Simulation summary

compound & space group & case & theory & remark & magnetic moment [Bohr magnetons per atom] \\
\hline
In12Mn & Im-3 & at 3 gigapascals & MS-PBEl & - & 0.3 \\
Co2FeTi2 & Immm & - & PBEsol & - & 0.3 \\
Sn2Mn2Lu & I4/mmm & ε_biax = -3% in the (100) plane & PBEsol & not the ground state & 0.0 \\
Pd3Mn3Fe & P1 & - & PBEsol & - & 0.0 \\